Calculated properties

compound	space group	theory	electronic heat capacity coefficient γ_el [mJ/(mol K²)]
KHg2	Imma	PBEsol with the coupling to phonons	7.25
Hg₅Li	P-62m	PBEsol with the coupling to phonons	7.07